Q: What does PET-OMat-S (machine-learned potential) give for Ir4Co3Ni3 (space group P4/mmm) (1 + 1 superlattice)?
A: The formation enthalpy is 0.06 eV atom⁻¹.

Task: estimate the PBEsol result for NiAl2 (space group Fm-3m).
Answer: ν_VRH 0.301, longitudinal acoustic velocity (polycrystalline average) 6.804 km/s, isotropic aggregate VS 3.631 km/s and Debye temperature from elastic wave velocities 491.0 K